{"compound": "a 4-layer stack of GaS in AbbA BccB AbbA BaaB stacking", "system": "sites lettered from the bottom, anions in capitals", "method": "rev-vdW-DF2", "remark": "not checked against measurements", "VBM relative to the vacuum level above [eV]": -5.917, "E_CBM − E_vac (top side) [eV]": -4.167}
{"compound": "a parallel bilayer of MgCl2 on SnS2 in AbC AbC stacking", "system": "sites lettered from the bottom, anions in capitals, strained to a common lattice", "method": "r²SCAN+rVV10", "remark": "not checked against measurements", "VB maximum at 0.28 of the Γ-to-M segment (upper vacuum level set to zero) [eV]": -6.996, "projected weight of the highest-energy valence band state on layer 1 from the bottom [%]": 100, "projected weight of the highest-energy valence band state on layer 2 from the bottom [%]": 0.00, "EC(M) − E_vac,top [eV]": -5.044, "fraction of the CBM state localized on layer 1 from the bottom [%]": 99, "fraction of the CBM state localized on layer 2 from the bottom [%]": 1}